First-principles data

* Pd2NbP2 [P-3m1]: PBEsol E_f -0.60 eV atom⁻¹